La3YV4O16 (C222) | r²SCAN | optical permittivity ε_opt 3.93 | lattice contribution to the permittivity ε_latt 8.12 | real part of the refractive index 1.98 | linear birefringence 0.203 | sub-gap reflectivity R 0.109 | electronic polarizability 41.7 Å³ per formula unit